Calculated properties

When Zn substituting for one Si atom at a depth of 4.6 Å in Si/Ti-terminated C54-TiSi₂(131) (shortest axis a, longest axis c) is calculated with rev-vdW-DF2, the h_Zn above the clean-surface top atomic plane is -4.58 Å, the deviation of the zinc atom from the regular lattice position is 0.02 Å, the nearest Zn–Si separation is 2.54 Å, the nearest Zn–Ti separation is 2.60 Å, the q_Bader(Zn) is -0.22 e and the maximum host-atom displacement Δr_max is 0.11 Å.